{"formula": "Cs₂SbBr₅", "sg": "I4mm", "experiment": "Cs2SbBr5 (phase not stated): formation enthalpy = -264.5 kcal/mol, or -1.434 eV/atom (298 K)", "xc": "r2SCANh", "formation energy [eV per atom]": -1.44}
{"formula": "Cs₂RuO₄", "sg": "Pnma", "xc": "DFT (r2SCAN)", "formation energy [eV per atom]": -1.50}
{"formula": "K₂CN₂", "sg": "C2/m", "xc": "optB86b-vdW", "formation energy [eV per atom]": -0.60}
{"formula": "MnCoP", "sg": "Pnma", "xc": "DFT (r2SCAN)", "formation energy [eV per atom]": -0.64}
{"formula": "AgGeON", "sg": "Pmc21", "xc": "hybrid DFT (HSE06)", "formation energy [eV per atom]": -0.45}
{"formula": "TaSe", "sg": "R3̄m", "xc": "r2SCAN+rVV10", "formation energy [eV per atom]": -0.69}
{"formula": "K2SrP4O12", "sg": "I-4", "xc": "DFT (r2SCAN)", "formation energy [eV per atom]": -2.60}
{"formula": "Sm₃WO₆Cl₃", "sg": "P6₃/m", "xc": "PBE0", "formation energy [eV per atom]": -2.96}